First-principles data

| crystal | symmetry | case | theory | remark | result | expt. |
|---|---|---|---|---|---|---|
| beryllium antimonide BeSb₂ | P2₁/c | P = 5 GPa | DFT-HSE06 | - | calculated VBM–CBM gap 0.9 eV | - |
| B₆As₅Sb | Cm | - | GFN1-xTB (tight binding) | doubtful | electron band mass 0.33 m_0 | - |
| W2Mo2CrN5 | P3m1 | P3m1 order with 4% unlike pairs | DFT-PBEsol | - | volume per atom 10 Å3/atom | - |
| CaPtAl4Ge2 | R-3m | - | DFT-PBEsol | - | volume per atom 20 Å3/atom | - |
| SnPt2O6 | C2/m | - | r2SCAN+D3(BJ) | - | ΔEf -1.0 eV atom⁻¹ | - |
| PbCs₂ClI₃ | Immm | - | rSCAN | - | electron band mass 0.22 m_0 | - |
| VAsSiO | Pmma | - | PBEsol+DMFT | - | largest long-lived d-shell local moment in the paramagnetic state 1.692 μ_B; max. d-shell μ_inst 2.362 μ_B | - |
| intermetallic Mn₅Ir | Amm2 | with the lattice vectors of Mn₅Ni | DFT-r2SCAN | - | N(E) within ~0.2 eV of EF 1.015 states/eV per atom | - |
| intermetallic V₂CoPd₉ | P4/mmm | - | PET-OMat-S (machine-learned potential) | - | ΔEf -0.2 eV atom⁻¹ | - |
| intermetallic PtPd₆Hg | P4/mmm | - | DFT (LDA) | - | N(E) within ~0.2 eV of EF 1.679 states/eV per atom | - |
| Hf₃In₂YC₅N | P1 | - | PET-OMAD-S (machine-learned potential) | without LO-TO splitting | highest-frequency Γ mode without LO–TO splitting 650 cm^-1 | - |
| cinnabar-type HgSe | P3₂21 | applied [112̄0]–[11̄00] shear of +2.4% | r2SCAN+rVV10 | - | absorption edge at α = 10 μm⁻¹ 2.219 eV; power reflection coefficient at 589 nm 37.99 %; n at 589 nm 4.198; absorption index k at 589 nm 0.240; n at 193 nm 1.085; absorption index k at 193 nm 1.715 | unstrained HgSe (F-43m): refractive index 3.46 (at 589 nm) |
| intermetallic WNi₂ | I4/mmm | - | DFT-PBEsol | - | ΔEf 0.0 eV atom⁻¹ | - |
| NiVO4 | C2/m | - | PBEsol+DMFT | - | largest long-lived d-shell local moment in the paramagnetic state 0.877 μ_B; max. d-shell μ_inst 1.450 μ_B; quasi-particle mass in units of the bare band mass 3.054 | - |
| Pb2Hg2Se3Te | P3m1 | - | DFT-PBEsol | - | calculated VBM–CBM gap 0.0 eV | - |
| intermetallic NbV₄Co₅ | P4/mmm | - | DFT (LDA) | - | N(E) within ~0.2 eV of EF 1.199 states/eV per atom | - |